DFT results

Q: What does r2SCAN on HSE06 geometries give for substitutional Cd in Si-I (charge +1, spin 3/2, about Td symmetry, nucleus: Si with 3 Si at 2.33 Å and 1 Cd at 2.58 Å, 2.58 Å from the atom with the most spin, mean of 4 alike) (remark: the isotropic part lacks core polarization)?
A: The isotropic hyperfine constant a(²⁹Si) is -21.5 MHz and the b(²⁹Si) (A∥ = a + 2b) is -10.6 MHz.